Simulation summary

| Crystal | Symmetry | Case | Method | Remark | Result |
|---|---|---|---|---|---|
| reaction Rh(acac)3* → Rh(CH3C(O)CC(CH3)O)(acac)2* + H* on Al/Rh-terminated RhAl(110) | - | acac: acetylacetonate | RPBE//rev-vdW-DF2 | the reactant is unbound in this method, so this means little | ETS − EIS, with the adsorbed reactant as initial state 0.92 eV |
| TaRhTe4 | Pmn21, #31 | r2SCAN structure, axes a < b < c | LAK | without dispersion, so weakly bound layers or chains may lie too far apart; its Fermi surface is small, so slight doping could change this greatly | product of bulk resistivity and electron mean free path for current along a, with constant mean free path 100 ×10⁻¹⁶ Ω m²; ρλ along the b axis at constant λ 640 ×10⁻¹⁶ Ω m²; ρλ along the c axis at constant λ 489 ×10⁻¹⁶ Ω m²; ρλ product (constant mean free path, from the direction-averaged conductivity) 221 ×10⁻¹⁶ Ω m² |
| Heusler Ni2TiGa | - | r2SCAN structure | r2SCAN + Boltzmann transport with a constant relaxation time | this method missed its lab check on Hall coefficients for a constant mean free path; the lattice has imaginary phonons at 295 K in one or more functionals; the mean Hall coefficient's sign depends on the scattering that is assumed | ordinary low-field Hall coefficient RH at 295 K (negative for electrons) 0.584 ×10⁻¹⁰ m³/C |
| the gas-phase reaction AlBr3(NH3) → AlBr3 + NH3 | - | - | a collision-limit estimate on r2SCAN-D4//PBE0-D3(BJ) | not checked against measurements | log10 of the upper-bound first-order rate constant (s⁻¹) in the high-pressure limit at 200 °C 0.6; log10 of the upper-bound first-order rate constant (s⁻¹) in the high-pressure limit at 300 °C 3.5; log10 of the upper-bound first-order rate constant (s⁻¹) in the high-pressure limit at 400 °C 5.6 |
| an intermediate of the gas-phase ligand exchange Ni(CH2CHCH2)2 + AlCl3 → Ni(CH2CHCH2)Cl + Al(CH2CHCH2)Cl2 | - | singlet, with both the old and the new bonds | ωB97X-D3(BJ) | - | distance between the Ni and C atoms whose bond is broken in the reaction 2.11 angstrom; MBO(Ni–C) for the bond broken during the reaction 0.86; distance between the Al and Cl atoms whose bond is broken in the reaction 2.24 angstrom; MBO(Al–Cl) for the bond broken during the reaction 0.71; r_Ni–Cl (bond formed during the reaction) 2.26 angstrom; Mayer bond order of the Ni–Cl bond formed in the reaction 0.53 |
| amorphous InGaO_x (In/Ga = 3/1) | - | O vacancy (charge +1; the missing O was bonded to 1 In and 2 Ga; nearest metals Ga at 1.7 Å, In at 2.1 Å, Ga at 2.4 Å, Ga at 2.7 Å and Ga at 3.5 Å) | HSE06 | not checked against measurements; a learned potential made the glass | energy above the average of the two neighbouring charge states (positive values indicate a form that is never stable) 1.16 eV |
| B- and P-doped silica glass with B:P:Si = 3:2:14 (simulated as Si28B6P4O75) | - | one Xe atom, at one cell's lowest site, centred 2.95 Å from the nearest atom of the undisturbed glass, closest contact Xe to O 3.18 Å | r2SCAN+rVV10 | not checked against measurements; the glass is a bond-switching model | dissolution energy (referenced to the free gas, negative if favorable) -0.16 eV; zero-point energy (ZPE) contribution to the energy of solution 0.01 eV |
| reaction Co(tmeda)Cl2(g) + 8 SiH2Cl2(g) → CoSi2(s) + tmeda(g) + 6 SiHCl3(g) + 5 H2(g) | - | tmeda: tetramethylethylenediamine | ωB97M(2) with measured sublimation enthalpies and rev-vdW-DF2's formation energy of the solid | the same calculation in ωB97M-V missed its lab check | 298 K reaction enthalpy -2.03 eV |